crystal	space group	system	method	remark	result
trigonal Sr2CN2F2	#164	ε_[1-100] = -1%, uniaxial	WC	-	calculated direct band gap 3.858 eV
trigonal SrCaAu2Ga2	#164	ε_[1-100] = -1.5%, uniaxial	DFT-r2SCAN	-	strain averaged over the two transverse directions 0.555 %
orthorhombic NbAl	#65	-	DFT (LDA)	-	E_form -0.30 eV per atom
cubic MgZn3S4	#215	in the Zn3CdS4 lattice	DFT-PBEsol	-	average ε∞ 5.564; long-wavelength index of refraction (isotropic average) 2.359; signed birefringence (nε − nω) 0.000
triclinic Al2AsPSe6Te2	#1	-	PET-OMat-S (machine-learned potential)	without LO-TO splitting	ω_max(Γ) 395 cm-1
monoclinic Cs2CaCd2S4	#12	ε_[100] = +1.2%, uniaxial	DFT-PBEsol	without LO-TO splitting	ω_max(Γ) 291 cm-1
VAu	P4/mmm	-	DFT-HSE06	-	calculated band gap Eg 0.00 eV
tetragonal Mg2ScGe	#123	-	PET-OMat-S (machine-learned potential)	without LO-TO splitting	ω_max(Γ) 300 cm-1
orthorhombic Cs2KRbSeS	#24	-	DFT-r2SCAN	-	volume per atom 43.6 Å³ per atom
monoclinic Hf2TiSSe5	#8	-	r2SCAN+D3(BJ)	-	calculated band gap Eg 0.29 eV
trigonal Na2InScS4	#164	-	PET-MAD-S 1.6 (machine-learned potential)	-	Voigt–Reuss–Hill shear modulus 28.96 GPa; modulus of elasticity (Hill average) 73.51 GPa; elastic stiffness constant C11 112.5 GPa; elastic stiffness constant C12 34.59 GPa; elastic stiffness constant C13 23.26 GPa; elastic stiffness constant C33 94.51 GPa
ZrTi3N4O2	Cm	-	r2SCAN+rVV10	-	E_form -2.23 eV per atom